Calculated properties

- rutile TiO2 supercell (8 formula units) containing 1 interstitial H plus 1 Ga substituting for Ti, lowest-energy configuration found, zero stress, space group P1: DD-PBE0 on r²SCAN+rVV10 geometries (remark: not checked against measurements) computed E_g 3.48 eV
- tetragonal (P42/nmc) Hf0.5Zr0.5O2 with La on 6.25% of the cation sites, Ga on 6.25% of the cation sites and compensating vacancies on 3.12% of the O sites, stress-free, one quasi-random Hf14Zr14La2Ga2O62 cell: DFT-LDA (remark: the same calculation in r2SCAN+rVV10 missed its lab check; the tetragonal cell is distorted, and is tetragonal only on average; the cell is held, and may deform if free) mean static dielectric constant at fixed strain 31.6, lowest principal low-frequency permittivity at constant strain, electronic plus ionic 24.3, intermediate principal low-frequency dielectric constant at constant strain, ionic plus electronic 31.2, largest principal low-frequency dielectric constant, clamped (fixed strain) 39.5
- (2×2)-O/Ru(0001) (0.25 ML, hcp hollow), N atom (in C6H18N3Si; bonded to 2 C and Si; one of 3 alike) of reacted SiH(NMe2)3 (split into C6H18N3Si (on O) and H (on Ru)), θ = 0.99 nm⁻²: r²SCAN on r²SCAN+rVV10 geometries (remark: other products may be lower; the hole is probably overscreened in this small cell) Bader atomic charge q(N) in the core-hole final state, hole charge counted -1.34 e, adsorbate's uptake of Bader electrons in response to core ionisation (overstates the charge transfer) 0.40
- neutral V atom interacting with a neutral Te atom in vacuum, head-on approach along the lowest potential curve found, at the stated c.m. energy: scalar-relativistic ωB97M-V (remark: not checked against measurements) distance of closest approach at 1 eV 1.900 Å, distance of closest approach at 3 eV 1.821 Å, distance of closest approach at 10 eV 1.649 Å, distance of closest approach at 30 eV 1.419 Å, distance of closest approach at 100 eV 1.132 Å, distance of closest approach at 300 eV 0.864 Å
- β-Si3N4(0001) surface with 6.0 OH and 6.0 NH groups per nm², Hf atom (in C8H25HfN4; bonded to 4 N, and to O of the surface) of reacted Hf(NMe2)4 (turned into C8H25HfN4 (with H from the slab, on O)), θ = 0.67 nm⁻²: r²SCAN+rVV10 (remark: the surface is metastable, as it has a lower form; other products may be lower) Hf-N bond length (min) 2.01 Å, longest Hf-N bond distance 2.32 Å, Hf–O(surf) bond length 2.16 Å, vertical offset Δz from the highest non-H atom of the pre-adsorption surface 2.2 Å
- gas-phase reaction AuI → Au + I: a collision-limit estimate on CCSD(T)//PBE0-D3(BJ) (remark: not checked against measurements) upper bound on log10(k∞/s⁻¹) at 200 °C -10.5, upper bound on log10(k∞/s⁻¹) at 300 °C -6.1, upper bound on log10(k∞/s⁻¹) at 400 °C -3.1
- a rearranged form of amorphous HfO2 with F, after adsorbing 3.3 HF per nm², 1.20 nm² cell: r²SCAN+rVV10 (remark: a rebuilt layer, which a real surface needn't reach; from a provisional projection; one patch of a glass that a learned potential made) average ICOHP of intact back bonds to F and O before modification, for surface Hf that bonds to 3 added F -5.22 eV, ⟨ICOHP⟩ after modification (intact back bonds to F and O, surface Hf with 3 added F) -4.80 eV
- electron-impact cracking of TiF4(C2H4) gas to TiF3(C2H4)⁺ + F + 2e⁻: PBE0-D3(BJ)//ωB97X-D3(BJ) (remark: not checked against measurements) thermochemical threshold at 0 K 12.94 eV